Simulation summary

## m-ZrO2, Ta_Zr-Cl_O associate, charge -1, spin 1/2, on the O site with 3 Zr at a mean 2.09 Å, about C1 symmetry, nucleus: Zr with 6 O at 2.03 to 2.26 Å and 1 Cl at 2.60 Å, 3.64 Å from the atom with the most spin
HSE results
remark: not checked against measurements; this charge is never the stable one; the sign means little, as η is near 1
quadrupole coupling eQVzz/h of ⁹¹Zr: 35.9 MHz
field-gradient asymmetry η: 0.93